DFT results

Crystal & System & Method & Remark & Infrared intensity (per cell, field normal to the surface) [km/mol] \\
\hline
hydroxylated α-cristobalite SiO$_{2}$(101) (single silanols, 4.9 OH/nm²) & band of the umbrella of CH3 bonded to N (one mode per cell) at the reacting site before the step O-Hf(C5H5)(NMe2)(OH)* + H2O → O-Hf(C5H5)(OH)2* + HNMe2 (earlier: HfCp(NMe2)3 binds at O-H and loses NMe2 as HNMe2, then H2O replaces the grafted group's NMe2 with OH, releasing HNMe2), 1.6 nm² cell & DFT-PBEsol & not checked against measurements & 0.0 \\